DFT results

- luzonite Ga3AlAs4 (P-43m), Pt on Ga's site, an ordered alloy: r2SCAN with HSE06 band edges (remark: a charge may not be stable) most positive stable charge state 2 e
- rhombohedral Bi2Te3 (R-3m), interstitial Co: HSE06 hybrid DFT (remark: a lower state may be missing; a further charge may be stable; this method missed its lab check) most positive stable charge state 2 e, lowest value of q among the stable charge states 0.00 e
- tetragonal MgZnSe2 (P-4m2), ruthenium dopant on a zinc site (Ru_Zn), alloy with an ordered atomic arrangement: HSE06 hybrid DFT most positive stable charge state 2 e, lowest value of q among the stable charge states -1 e
- rhombohedral PZT 50/50 (Pb2ZrTiO6) (R3m), iron dopant on a zirconium site (Fe_Zr): HSE06 hybrid DFT (remark: a charge may not be stable; a further charge may be stable; this method missed its lab check) most positive stable charge state 1 e
- monoclinic arsenic triselenide (P2_1/c), calcium dopant on an arsenic site (Ca_As), occupying 4e with 3 Se neighbours at an average 2.42 Å: r2SCAN+rVV10 with HSE06 band edges (remark: a charge may not be stable; a further charge may be stable; this method missed its lab check) most positive stable charge state 3 e
- ceria (CeO2), platinum dopant on a cerium site (Pt_Ce): r2SCAN with HSE06 band edges (remark: a further charge may be stable) most positive stable charge state 6 e, lowest value of q among the stable charge states -2 e
- cubic Ga7AlAs8 (F-43m), platinum dopant on a gallium site (Pt_Ga), ordered-alloy cell, site 4a, As coordination number 4, mean interatomic distance to these As atoms 2.46 Å: r2SCAN with HSE06 band edges (remark: a further charge may be stable) most positive stable charge state 0.00 e
- orthorhombic lead zirconate (PbZrO3) (Pbam), germanium dopant on a lead site (Ge_Pb), Wyckoff site 4g, coordinated by 4 O atoms, average bond length 2.50 Å: HSE06 hybrid DFT most positive stable charge state 2 e
- cubic boron phosphide, lithium dopant on a boron site (Li_B): HSE06 hybrid DFT most positive stable charge state 1 e, lowest value of q among the stable charge states -2 e
- rutile magnesium fluoride, iron interstitial (Fe_i): r2SCAN with HSE06 band edges (remark: a lower state may be missing; a further charge may be stable) most positive stable charge state 3 e
- orthorhombic MgZnO2 (Pmc2_1), niobium dopant on a zinc site (Nb_Zn), alloy with an ordered atomic arrangement: DD-RSH-CAM (remark: a further charge may be stable) most positive stable charge state 3 e, lowest value of q among the stable charge states 0.00 e
- cubic aluminum phosphide, bismuth dopant on a phosphorus site (Bi_P): DD-RSH-CAM most positive stable charge state 1 e, lowest value of q among the stable charge states 0.00 e